Compound	Symmetry	Theory	Mean atomic volume [Å^3/atom]
BaSrCa2P2O	I4mm	GGA-PBEsol	23.9